{"formula": "stannite-type CuZn2GaS4", "case": "(101) surface", "xc": "r2SCAN", "specific surface energy [J/m2]": 0.64}
{"formula": "Th4Pd15Cd", "sg": "P4/mmm", "case": "(001) surface", "xc": "r2SCAN", "specific surface energy [J/m2]": 1.29}
{"formula": "Ca2AsF", "sg": "No. 59", "xc": "r2SCAN", "density [g cm⁻³]": 3.25, "energy relative to competing phases [meV per atom]": 34, "cohesive energy Ec [eV per atom]": 4.40}
{"formula": "Th3AlC3", "sg": "No. 123", "xc": "derived from the RPA on the volume (on r2SCAN's orbitals)", "Th mass concentration at the RPA equilibrium volume [g cm⁻³]": 8.71}
{"formula": "Bi2CuFeO6", "sg": "R3", "xc": "r2SCAN+U+rVV10", "density [g cm⁻³]": 8.82}
{"formula": "cubic perovskite BaNbO3", "sg": "Pm-3m", "case": "j: 0.1, double counting: following, bands: pbesol, kelvin: 600", "xc": "PBEsol+DMFT at 600 K with J = 0.1 eV, paramagnetic", "computed paramagnetic-phase band gap from dynamical mean-field theory [eV]": 0.0, "DFT+DMFT mass enhancement factor": 1.24, "Sommerfeld coefficient γ per formula unit from DMFT [mJ/(mol K²)]": 4.5, "largest long-lived local moment along one axis in paramagnetic DMFT [μB]": 0.15, "maximum DMFT instantaneous local moment √⟨m_z²⟩ [μB]": 1.43}
{"formula": "HfRhZn", "sg": "No. 63", "xc": "r2SCAN", "density [g cm⁻³]": 11.66, "energy relative to competing phases [meV per atom]": -36, "cohesive energy Ec [eV per atom]": 5.17, "Fermi-level density of states [per eV per atom]": 0.42}
{"formula": "LaRe2Si2", "sg": "No. 74", "xc": "ab initio molecular dynamics (r2SCAN, at a learned potential's melting point)", "mean atomic volume of the crystal at the computed melting point from first-principles molecular dynamics [Å³/atom]": 19.40}
{"formula": "CaCd2As2", "sg": "No. 164", "xc": "r2SCAN+rVV10, Reuss's bound at 300 K", "bulk modulus in the Reuss approximation at T = 300 K from the r2SCAN meta-GGA [GPa]": 54.7}
{"formula": "SrCaH4", "sg": "No. 11", "xc": "r2SCAN", "G [GPa]": 28, "elastic modulus (E) [GPa]": 68}
{"formula": "Ho2Th", "sg": "No. 166", "case": "(01-15) surface", "xc": "r2SCAN", "specific surface energy [J/m2]": 1.16}
{"formula": "Hf2GaN", "sg": "P63/mmc", "case": "(10-11) surface", "xc": "r2SCAN", "work function [eV]": 3.89}